[PBEsol] PtSn4 [Ccce]: formation energy = -0.33 eV per atom
[optB86b-vdW] MoReS2Te2 [Cm] (remark: doubtful: it includes the strain energy of another functional's geometry): formation energy = -0.35 eV per atom
[PW91] Sc5AlN6 [C2/m], (100) surface, 13.4 Å film: ionization energy = 3.38 eV
[PBEsol+D3] barium disulfide(100) [Cmmm], slab thickness = 4.3 Å: ionization energy = 3.99 eV